Simulation summary

polar orthorhombic Pca2₁ HfO2 with an O vacancy at the 180° domain wall on (010), with the tetragonal pattern kept and the polar layers in register, at -2% biaxial strain across the polar axis, charge +2, defect at (0.25, 0.75, 0.25) of the non-polar parent's cell, 3-fold O site, one defect per 52 Å² of wall; LDA on r2SCAN+rVV10 geometries (remark: not checked against measurements; the two domains differ here, though by symmetry they shouldn't; the periodic cell distorts the wall's potential step; the wall slides freely from some places; the wall is held partway through a step, so it depends on the defects' spacing; uncorrected for its images' field, which can attract the wall); binding energy to the wall (positive if they attract) 0.884 eV